trigonal Ca1 Pb2 Te3 (space group P3̄m1, No. 164), at the lattice parameters of SrPb₂Te₃ by DFT-HSE06 -> elastic constant C33 54.71 GPa, elastic constant C44 30.14 GPa, Poisson's ratio (Hill average) 0.227, longitudinal speed of sound in a polycrystal 3.122 km/s, transverse speed of sound in a polycrystal 1.855 km/s, elastic Debye temperature 185.7 K
Nb4MnCrB4 (space group P4/m) by DFT-r2SCAN -> elastic constant C33 499.8 GPa, elastic constant C44 232.0 GPa, Poisson's ratio (Hill average) 0.204, longitudinal speed of sound in a polycrystal 8.430 km/s, transverse speed of sound in a polycrystal 5.141 km/s, elastic Debye temperature 753.0 K
rhombohedral Co2 In2 Sb1 Sn1 (space group R3m, No. 160) by DFT-PBEsol -> elastic constant C33 152.4 GPa, elastic constant C44 47.34 GPa, Poisson's ratio (Hill average) 0.331, longitudinal speed of sound in a polycrystal 4.243 km/s, transverse speed of sound in a polycrystal 2.135 km/s, elastic Debye temperature 266.9 K
rhombohedral C4 Cl3 Co1 Ge1 O4 (space group R3, No. 146), at the lattice parameters of C₄Cl₃CoO₄Si by HSE06+D3(BJ) -> elastic constant C33 24.68 GPa, elastic constant C44 4.71 GPa, Poisson's ratio (Hill average) 0.313
Hf6CoSe2 (space group P-62m) by rVV10 -> elastic constant C33 209.0 GPa, elastic constant C44 82.97 GPa, Poisson's ratio (Hill average) 0.275, longitudinal speed of sound in a polycrystal 4.202 km/s, transverse speed of sound in a polycrystal 2.340 km/s, elastic Debye temperature 289.5 K
tetragonal As1 Ba1 Ru1 (space group P4/nmm, No. 129) by r2SCAN+D3(BJ) -> elastic constant C33 33.52 GPa, elastic constant C44 5.88 GPa, Poisson's ratio (Hill average) 0.262, longitudinal speed of sound in a polycrystal 3.140 km/s, transverse speed of sound in a polycrystal 1.782 km/s, elastic Debye temperature 193.4 K
rhombohedral Cu4 Sn1 (space group R3̄m, No. 166) by DFT-r2SCAN -> elastic constant C33 157.8 GPa, elastic constant C44 35.86 GPa, Poisson's ratio (Hill average) 0.400, longitudinal speed of sound in a polycrystal 4.019 km/s, transverse speed of sound in a polycrystal 1.639 km/s, elastic Debye temperature 226.3 K
hexagonal Ge2 Pd6 Sc1 (space group P6̄2m, No. 189), at the lattice parameters of ScPd₆Sn₂ by DFT-PBEsol -> elastic constant C33 112.7 GPa, elastic constant C44 34.86 GPa, Poisson's ratio (Hill average) 0.384
PtTeSe (space group P-3m1) by rVV10 -> elastic constant C33 47.07 GPa, elastic constant C44 23.48 GPa, Poisson's ratio (Hill average) 0.281
hexagonal antimony selenobromide (space group P6₃mc, No. 186), at the lattice parameters of SbSeCl by r2SCAN+D3(BJ) -> elastic constant C33 53.41 GPa, elastic constant C44 18.97 GPa, Poisson's ratio (Hill average) 0.300
Cd3ZnS3Se (space group P4/mmm) by DFT-PBEsol -> elastic constant C33 145.2 GPa, elastic constant C44 34.84 GPa, Poisson's ratio (Hill average) 0.306, longitudinal speed of sound in a polycrystal 4.660 km/s, transverse speed of sound in a polycrystal 2.465 km/s, elastic Debye temperature 304.5 K
LaNiO6Br (space group P312) by DFT-r2SCAN (remark: not the ground state) -> elastic constant C33 193.3 GPa, elastic constant C44 57.00 GPa